First-principles data

PBE run on GaIn3As4 (#38) finished: calculated gap between filled and empty levels = 0.000 eV
PBE run on Sn2TiZrS8 (#156), sulfur-site phosphorus (site 8 of 8), doped with 12.5% phosphorus finished: calculated gap between filled and empty levels = 0.000 eV
PBEsol run on chalcopyrite GaCuSe2 (#122), selenium-site chlorine, doped with 25% chlorine finished: calculated gap between filled and empty levels = 0.000 eV
r²SCANh run on willemite-II Si3N4, nitrogen-site carbon, 1/16 substitution finished: calculated gap between filled and empty levels = 2.483 eV, net spin moment of the cell = 1 μB, largest spin moment on one atom = 0.392 μB
PBE run on MgCd2O3 (P-3m1), neutral O vacancy (next to 3 Cd and 3 Mg), 24-atom cell finished: calculated gap between filled and empty levels = 0.173 eV
WC run on AlSc2InN4 (#115), neutral nitrogen-site vacancy (next to 2 In and 2 Sc), periodic cell with 32 atoms finished: calculated gap between filled and empty levels = 0.000 eV
PBE run on ScInAlN3 (P3m1), Zr substituting for In, 1 in 4 finished: calculated gap between filled and empty levels = 0.000 eV
PBE+D3(BJ) run on Ge3N4 (#220), neutral nitrogen self-interstitial, periodic cell with 28 atoms finished: calculated gap between filled and empty levels = 0.180 eV